Calculations on the reaction Si-CH3 + HBr → Si-Br + CH4 of one molecule with one Si-CH3 bond in amorphous Si₄₀C₄₄H₆₀ (SiC:H, [H] = 42 at.%) (one representative 1.86 Å Si–C bond, attacked Si bonded to 4 C, leaving C bonded to 3 H and 1 Si at 107°, 113° and 114° to the bond, product state) with r²SCAN+rVV10 (remark: the glass is a bond-switching model) yield a d(Si–Br) between the attacked atom and the Br from the molecule of 2.25 Å.